Calculated properties

With r2SCAN+rVV10, we obtain for P21/c HfO2 with 6.25% of the cations replaced by La and 6.25% by Ta (stress-free, one quasi-random Hf28La2Ta2O64 cell) (remark: not checked against measurements) a calculated energy band gap (counting any defect levels) of 4.09 eV.
Calculations on Mg/Mo co-substituted wurtzite GaN with cation-site fractions of 12.5% Mg and 4.17% Mo (stress-free, one quasi-random Ga40Mg6Mo2N48 cell) with r2SCAN+rVV10 (remark: the same calculation in HSE06 missed its lab check) yield a calculated energy band gap (counting any defect levels) of 1.14 eV.